{"formula": "Sc₄HfRu(110)", "sg": "P4/mmm, tetragonal", "case": "6.8 Å thick", "xc": "DFT-HSE06", "remark": "doubtful: it includes the strain energy of another functional's geometry", "specific surface energy [J m-2]": 1.59}
{"formula": "Y2Fe3Al", "sg": "P63/mmc", "xc": "vdW-DF2", "N(E) within ~0.4 eV of EF [states/eV per atom]": 1.123, "spin polarization near EF [%]": -31.27, "largest local magnetic moment (spin contribution) [Bohr magnetons]": 1.704}